compound & space group & system & method & remark & VBM depth below vacuum [eV] \\
\hline
AgCdGaTe$_{3}$ & Cc & (0 1 0) slab & r²SCAN+rVV10 & - & 5.23 \\
pyrochlore yttrium digermanate & Fd$\bar{3}$m & (2 1 1) slab & r2SCAN & - & 6.04 \\
SrCdCl$_{4}$ & I4$_{1}$/a & (0 0 1) slab & r2SCAN & - & 8.01 \\
Sc$_{2}$TeS$_{2}$ & Immm & (0 1 1) slab & r2SCAN & - & 5.77 \\
PdSnS & P213 & (100) surface & r2SCAN & - & 5.13 \\
tetragonal SnHgRb2Te4 (110) & I-42m & - & r2SCAN & - & 3.44 \\
Ba2AuTaO6 & P21/m & (10-1) surface & r2SCAN & - & 3.22 \\
cesium dihydrogen phosphite & P2$_{1}$/c & (0 1 0) slab & r2SCAN & - & 6.28 \\
Mg2Ge2AsP3 & C2 & (30-1) surface & r2SCAN & - & 5.39 \\
Sr2LaAgF8 & I4/mmm & (112) surface & r2SCAN & - & 6.13 \\
BaAg$_{2}$Te$_{2}$ & Pnma & (2 1 0) slab & r2SCAN & - & 4.74 \\
K3SbSe3 & P213 & (100) surface & r²SCAN+rVV10 & - & 4.31 \\
TlBaIO$_{6}$ & P312 & (0001) slab & r2SCAN & - & 4.65 \\
potassium nickel phosphate & Pna2$_{1}$ & (1 0 0) slab & r²SCAN+U & - & 5.05 \\
orthorhombic praseodymium scandium oxide & - & (1 2 1) slab & r2SCAN & 4f levels left out & 6.14 \\
Sc$_{3}$MoN$_{4}$ & I$\bar{4}$3m & (1 0 0) slab & r2SCAN & - & 2.88 \\
monoclinic Y$_{2}$MoO$_{6}$ & - & (4 2 $\bar{1}$) slab & r2SCAN & - & 6.52 \\
BiNiO(AsO$_{4}$) & P$\bar{1}$ & (1 0 0) slab & r²SCAN+U & - & 5.92 \\
K2AlHF4 & P4/mmm & (100) surface & r2SCAN & - & 4.49 \\
MgMnB2O5 & P-1 & (10-2) surface & r²SCAN+U & - & 5.47 \\
FeAlO$_{3}$ & R$\bar{3}$ & (0001) slab & r²SCAN+U & - & 5.51 \\
Ca2SnO4 & Pbam & (111) surface & r²SCAN+rVV10 & - & 5.06 \\
La$_{2}$Zr$_{2}$O$_{5}$Se$_{2}$ & I4/mmm & (0 0 1) slab & r2SCAN & - & 6.40 \\
scandium(III) hydroxide & R$\bar{3}$ & (02$\bar{2}$1) slab & r2SCAN & - & 6.54 \\